{"formula": "TiAu2Li2S4", "sg": "I-42m, tetragonal", "xc": "PET-OMAD-S+D3(BJ) (machine-learned potential)", "ΔH_f [eV per atom]": -0.90}
{"formula": "NbRb2Cl6", "sg": "Fm-3m, cubic", "xc": "DFT-r2SCAN", "lattice constant a [Å]": 10.07, "crystallographic density D_x [g/cm^3]": 3.100, "mean NN distance [Å]": 2.672, "lab value": "a = 10.046 Å (K2PtCl6 type)"}
{"formula": "ScIn2Cu3O6", "sg": "C2/m, monoclinic", "xc": "DFT-r2SCAN", "average nearest-neighbor distance at the 6-coordinate Sc site [Å]": 2.130}
{"formula": "Ni3MgB", "sg": "Pm-3m, cubic", "xc": "LAK", "N(E) within ~0.2 eV of E_F [states/eV per atom]": 0.760}
{"formula": "Au5Ti", "sg": "Cmmm, orthorhombic", "case": "pressurized to 5 GPa", "xc": "DFT (LDA)", "N(E) within ~0.2 eV of E_F [states/eV per atom]": 0.816, "electron spin polarization in an energy window around E_F [%]": 16.67, "largest local spin magnetic moment μ_spin [μ_B]": 0.301}
{"formula": "infinite-layer NiLaO2", "case": "biaxial ε_∥ = -1%, (100) plane", "xc": "DFT-r2SCAN", "magnetic moment [Bohr magnetons per atom]": 0.23}
{"formula": "AlCo2La2Si", "sg": "P4mm, tetragonal", "xc": "DFT-HSE06", "min. optical phonon freq. at Γ (imag. as negative) [cm-1]": 97.96}
{"formula": "PtS2Cl2", "sg": "C2/m, monoclinic", "xc": "rVV10", "theoretical minimum direct band gap [eV]": 0.869}